First-principles data

r2SCAN+rVV10 run on hydrogenated amorphous silicon carbon nitride (SiCN:H) with 39 at.% H (model composition Si36N22C28H54), reaction Si-C + HCl → Si-Cl + H-C of one molecule with one Si-C bond, at one 1.91 Å bond picked as typical, with the attacked Si bonded to 1 N and 3 C, and the leaving C to 4 Si at angles of 99°, 102° and 108° to the bond, in the product (remark: the glass is a bond-switching model; the molecule splits at another bond first) finished: attacked-Si Bader charge = 2.84 e, leaving C Bader charge = -2.09 e, net Bader charge on the reacting molecule's Cl = -0.77 e, net Bader charge on the transferring H = 0.01 e
r2SCAN+rVV10 run on porous methylated silica glass (SiCOH) containing two CH3 groups per three Si (modeled by Si27C18O45H54), reaction Si-CH3 + HCl → Si-Cl + CH4 of one molecule with one Si-CH3 bond, at one 1.84 Å bond picked for a low transition state, with the attacked Si bonded to O at 1.62, O at 1.62, O at 1.63 and C at 1.84 Å, and the leaving C to 3 H and 1 Si at angles of 111°, 111° and 112° to the bond, at the transition state (remark: the glass is a bond-switching model) finished: attacked-Si Bader charge = 3.17 e, leaving C Bader charge = -0.48 e, net Bader charge on the reacting molecule's Cl = -0.70 e, net Bader charge on the transferring H = 0.12 e
r2SCAN+rVV10 run on amorphous SiN:H containing 20 at.% hydrogen (modeled as Si44N62H26), reaction Si-H + HF → Si-F + H2 of one molecule with one Si-H bond, at one 1.49 Å bond picked for a low product, with the attacked Si bonded to 1 H and 3 N, and the leaving H to 1 Si, before the molecule comes (remark: the glass is a bond-switching model) finished: attacked-Si Bader charge = 3.00 e, leaving H Bader charge = -0.69 e
r2SCAN+rVV10 run on silicon oxycarbide (amorphous, 9 at% C, 0 at% H, model formula Si42C10O64), reaction Si-C + NH3 → Si-NH2 + H-C of one molecule with one Si-C bond, at one 2.05 Å bond picked for a low transition state, with the attacked Si bonded to 2 O and 2 C, and the leaving C to 4 Si at angles of 100°, 101° and 113° to the bond, at the transition state (remark: the glass is a bond-switching model) finished: attacked-Si Bader charge = 3.08 e, leaving C Bader charge = -2.59 e, net Bader charge on the reacting molecule's N = -1.54 e, net Bader charge on the transferring H = 0.40 e
r2SCAN+rVV10 run on BPSG (Si28B6P4O75 model, Si:B:P = 14:3:2), reaction Si-O + NH3 → Si-NH2 + H-O of one molecule with one Si-O bond, at one 1.66 Å bond picked for a low transition state, with the attacked Si bonded to 4 O, and the leaving O to 1 P and 1 Si at an angle of 123° to the bond, in the product (remark: the glass is a bond-switching model; other bonds change too) finished: attacked-Si Bader charge = 3.22 e, leaving O Bader charge = -1.45 e, net Bader charge on the reacting molecule's N = -1.67 e, net Bader charge on the transferring H = 0.68 e
r2SCAN+rVV10 run on Hf2Si2O5N2 with an amorphous structure, reaction Si-O + H2O → Si-OH + H-O of one molecule with one Si-O bond, at one 1.62 Å bond picked for a low transition state and for a low product, with the attacked Si bonded to 3 O and 1 N, and the leaving O to 2 Si at an angle of 132° to the bond, with the molecule beside it, before it reacts (remark: a learned potential made the glass; other bonds change too) finished: attacked-Si Bader charge = 3.21 e, leaving O Bader charge = -1.64 e, net Bader charge on the reacting molecule's O = -1.34 e, net Bader charge on the transferring H = 0.67 e
r2SCAN+rVV10 run on organosilicate glass (SiCOH) with CH2 as a quarter of its bridges (modelled as Si32C16O48H32), reaction Si-C + HF → Si-F + H-C of one molecule with one Si-C bond, at one 1.85 Å bond picked for a low transition state, with the attacked Si bonded to 2 O and 2 C, and the leaving C to 2 H and 2 Si at angles of 107°, 108° and 120° to the bond, before the molecule comes (remark: the glass is a bond-switching model) finished: attacked-Si Bader charge = 3.03 e, leaving C Bader charge = -1.43 e
r2SCAN+rVV10 run on amorphous carbon-doped silicon oxide (SiCOH) with a methyl/Si molar ratio of one third (represented by Si30C10O55H30), reaction Si-O + HCl → Si-Cl + H-O of one molecule with one Si-O bond, product state for one representative 1.63 Å bond, attacked Si coordinated to 3 O and 1 C, leaving O coordinated to 2 Si at 144° to that bond (remark: the glass is a bond-switching model) finished: attacked-Si Bader charge = 3.05 e, leaving O Bader charge = -1.46 e, net Bader charge on the reacting molecule's Cl = -0.76 e, net Bader charge on the transferring H = 0.64 e
r2SCAN+rVV10 run on OH-containing amorphous SiO2 (OH/Si molar ratio 1/6, cell composition Si36O75H6), reaction Si-O + H2 → Si-H + H-O of one molecule with one Si-O bond, with the unreacted molecule near a typical 1.62 Å bond between the Si to be attacked (4 O neighbors) and the leaving O (2 Si neighbors, bond angle 131°) (remark: the glass is a bond-switching model) finished: attacked-Si Bader charge = 3.27 e, leaving O Bader charge = -1.63 e, Bader charge on the attacking H atom of the molecule = 0.01 e, net Bader charge on the transferring H = -0.01 e
r2SCAN+rVV10 run on amorphous hydrogenated silicon carbide (a-SiC:H) containing 42 at.% hydrogen (Si40C44H60 model), reaction Si-H + HF → Si-F + H2 of one molecule with one Si-H bond, at one 1.49 Å bond picked as typical, with the attacked Si bonded to 2 H and 2 C, and the leaving H to 1 Si, at the transition state (remark: the glass is a bond-switching model) finished: attacked-Si Bader charge = 2.75 e, leaving H Bader charge = -0.45 e, net Bader charge on the reacting molecule's F = -0.77 e, net Bader charge on the transferring H = 0.37 e
r2SCAN+rVV10 run on hydrogenated silicon-rich silicon nitride (SRN, a-SiN:H, H atomic fraction 13%) represented by Si52N56H16, reaction Si-N + NH3 → Si-NH2 + H-N of one molecule with one Si-N bond, at one 1.75 Å bond picked for a low transition state, with the attacked Si bonded to 3 N and 1 Si, and the leaving N to 1 H and 2 Si at angles of 109° and 123° to the bond, at the transition state (remark: the glass is a bond-switching model; the attacked bond doesn't fully break) finished: attacked-Si Bader charge = 2.62 e, leaving N Bader charge = -1.82 e, net Bader charge on the reacting molecule's N = -1.48 e, net Bader charge on the transferring H = 0.52 e
r2SCAN+rVV10 run on organosilicate glass (SiCOH) with one methyl group to each Si (modelled as Si22C22O33H66), reaction Si-CH3 + NH3 → Si-NH2 + CH4 of one molecule with one Si-CH3 bond, at one 1.84 Å bond picked for a low transition state, with the attacked Si bonded to 3 O and 1 C, and the leaving C to 3 H and 1 Si at angles of 110°, 111° and 113° to the bond, before the molecule comes (remark: the glass is a bond-switching model) finished: attacked-Si Bader charge = 3.15 e, leaving C Bader charge = -0.77 e
r2SCAN+rVV10 run on a-SiOₓ (x = 1.75, Si40O70 model), reaction Si-O + HF → Si-F + H-O of one molecule with one Si-O bond, initial structure without the molecule, one site selected for a low TS, d(Si–O) = 1.63 Å, ∠Si–O–Si = 119°, neighbors: 4 O (attacked Si), 2 Si (leaving O) (remark: the glass is a bond-switching model) finished: attacked-Si Bader charge = 3.26 e, leaving O Bader charge = -1.63 e
r2SCAN+rVV10 run on amorphous Si4O5N2, reaction Si-O + NH3 → Si-NH2 + H-O of one molecule with one Si-O bond, at one 1.67 Å bond picked for a low transition state and for a low product, with the attacked Si bonded to 3 O and 1 N, and the leaving O to 2 Si at an angle of 91° to the bond, in the product (remark: a learned potential made the glass; other bonds change too) finished: attacked-Si Bader charge = 3.21 e, leaving O Bader charge = -1.47 e, net Bader charge on the reacting molecule's N = -1.70 e, net Bader charge on the transferring H = 0.64 e
r2SCAN+rVV10 run on PSG with a 1:8 P:Si atomic ratio (modeled as Si32P4O74), reaction Si-O + HF → Si-F + H-O of one molecule with one Si-O bond, at one 1.63 Å bond picked for a low product, with the attacked Si bonded to 4 O, and the leaving O to 2 Si at an angle of 156° to the bond, before the molecule comes (remark: the glass is a bond-switching model) finished: attacked-Si Bader charge = 3.27 e, leaving O Bader charge = -1.64 e
r2SCAN+rVV10 run on normal-density amorphous SiO2 generated by bond switching, reaction Si-O + H2O → Si-OH + H-O of one molecule with one Si-O bond, at one typical 1.6 Å bond of the attacked SiO4 unit, leaving O shared by 2 Si with a bond angle of 156°, transition-state values (remark: the glass is a bond-switching model) finished: attacked-Si Bader charge = 3.25 e, leaving O Bader charge = -1.52 e, net Bader charge on the reacting molecule's O = -1.39 e, net Bader charge on the transferring H = 0.66 e
r2SCAN+rVV10 run on H12Si108 model of a-Si:H with 10% H, reaction Si-H + HF → Si-F + H2 of one molecule with one Si-H bond, at one 1.49 Å bond picked as typical, with the attacked Si bonded to 2 H and 2 Si, and the leaving H to 1 Si, at the transition state (remark: a learned potential made the glass) finished: attacked-Si Bader charge = 1.14 e, leaving H Bader charge = -0.49 e, net Bader charge on the reacting molecule's F = -0.78 e, net Bader charge on the transferring H = 0.44 e
r2SCAN+rVV10 run on hydrogenated amorphous silicon carbon nitride (SiCN:H) with 21 at.% H (model composition Si46N32C26H28), reaction Si-N + HF → Si-F + H-N of one molecule with one Si-N bond, at one 1.81 Å bond picked for a low transition state, with the attacked Si bonded to 2 N and 2 C, and the leaving N to 3 Si at angles of 95° and 130° to the bond, before the molecule comes (remark: the glass is a bond-switching model) finished: attacked-Si Bader charge = 2.90 e, leaving N Bader charge = -2.30 e
r2SCAN+rVV10 run on amorphous Si2N2O, reaction Si-N + H2 → Si-H + H-N of one molecule with one Si-N bond, at one 1.88 Å bond picked for a low transition state and for a low product, with the attacked Si bonded to 4 N, and the leaving N to 3 Si at angles of 89° and 156° to the bond, with the molecule beside it, before it reacts (remark: a learned potential made the glass) finished: attacked-Si Bader charge = 3.02 e, leaving N Bader charge = -2.25 e, Bader charge on the attacking H atom of the molecule = 0.04 e, net Bader charge on the transferring H = -0.06 e
r2SCAN+rVV10 run on amorphous SiBCN with 8 at.% H (Si28B24N54C8H10 model), reaction Si-N + H2O → Si-OH + H-N of one molecule with one Si-N bond, at one 1.72 Å bond picked as typical, with the attacked Si bonded to 3 N and 1 C, and the leaving N to 1 B and 2 Si at angles of 108° and 117° to the bond, in the product (remark: the glass is a bond-switching model; other bonds change too; the attacked bond doesn't fully break) finished: attacked-Si Bader charge = 3.01 e, leaving N Bader charge = -1.98 e, net Bader charge on the reacting molecule's O = -1.54 e, net Bader charge on the transferring H = 0.42 e
r2SCAN+rVV10 run on amorphous SiOCN with 11 at.% H (Si40O40N18C10H14 model), reaction Si-C + H2O → Si-OH + H-C of one molecule with one Si-C bond, at one 1.98 Å bond picked for a low transition state and for a low product, with the attacked Si bonded to 2 O, 1 N and 1 C, and the leaving C to 2 H and 2 Si at angles of 97°, 109° and 140° to the bond, before the molecule comes (remark: the glass is a bond-switching model) finished: attacked-Si Bader charge = 3.04 e, leaving C Bader charge = -1.33 e